Computed values

According to r2SCAN on r2SCAN+rVV10 geometries, a surface Ge atom (bonded to 3 Ge, and to N of the adsorbate; 0.7 Å below the adsorbate-free surface's top heavy atom; one of 2 alike) beside the adsorbed product of the step N2H4 → NHNH2* + H* (N2H4 dissociates at a bond to H) on pristine p(2×2)-reconstructed Ge(100) with buckled dimers (adsorbate coverage of 0.78 per nm²) (remark: the product may have lower forms) has a Bader atomic charge q(Ge) in the electronic ground state of 0.44 e, a Bader charge on Ge in the core-hole state, including the charge of the hole of 0.20 e and a highest minus lowest initial-state Ge 3d5/2 core-level shift (CLS) among like atoms of 0.09 eV.
According to r2SCAN on r2SCAN+rVV10 geometries, a Ge atom (in GeH3; bonded to 3 H, and to N of the surface) of reacted GeH4 (split into GeH3 (on N) and H (on Al)) on bare AlN(10-10) (coverage 1.08 per nm²) (remark: other products may be lower) has a Bader atomic charge q(Ge) in the electronic ground state of 1.51 e, a Bader charge on Ge in the core-hole state, including the charge of the hole of 1.54 e and a change in adsorbate Bader electron population from the ground state to the core-hole state (overestimates electron transfer) of 0.41.